2H delafossite AgAlO2, (10-10) surface, 7.5 Å thick
functional: hybrid DFT (HSE06)
ionisation energy: 5.81 eV

PdNi4Cu3 (P2/c), Pd-site Ag (Ag(Pd)), 1 out of 4
functional: DFT (PBEsol)
remark: doubtful: the average over energy may be far from the value at the Fermi level itself, and can even change the other way
spin polarization near the Fermi level: -40.49 %

Co4Cu (I4/m)
functional: hybrid DFT (HSE06)
remark: doubtful: the run may have ended in a false, metastable or unconverged electronic or spin state
net magnetic moment μ: 1.57 μB/atom

Co11Cu3 (P-6m2), Au substituting for Co (site 1 of 6), 9.09% Au
functional: DFT (PBEsol)
mean density of states in a window of roughly ±0.4 eV centred on E_F: 0.888 states/eV per atom
spin polarization near the Fermi level: -54.21 %
total magnetic moment per cell: 16.05 μB
max. atomic spin moment m_s: 1.709 μB

Ir2Pd2Co3NiSi4 (Fmm2)
functional: DFT (PBEsol)
volume per atom: 12.2 Å³ per atom

Zr6PdTe2 (P-62m)
functional: r2SCAN+SOC
remark: doubtful: it includes the strain energy of another functional's geometry
formation energy per atom: -0.69 eV per atom

YTi3Pd12 (P4/mmm), neutral Pd antisite on the Ti site (Pd(Ti)) (site 1 of 2), 32-atom host supercell, chemical potentials taken from the elemental phases
functional: MACE-MPA-0 (machine-learned potential)
defect formation enthalpy ΔH_f: 2.27 eV

SrY2S3 (P-3m1), S-site Se (Se(S)) (next to 6 Y), 1 out of 12
functional: r2SCAN+SOC
mean density of states in a window of roughly ±0.4 eV centred on E_F: 0.312 states/eV per atom